Simulation summary

With r2SCAN, we obtain for Mg15Cd (P-6m2) a shear modulus G of 24 GPa and a Young's modulus E of 60 GPa.